Compound & Space group & Theory & Remark & ΔH$_{mix}$ relative to HfB (Cmcm) and ZrB (Cmcm) [meV/atom] \\
\hline
ordered Hf$_{0.25}$Zr$_{0.75}$B & #8 & optB86b-vdW & doubtful: it includes the strain energy of another functional's geometry & 2.500 \\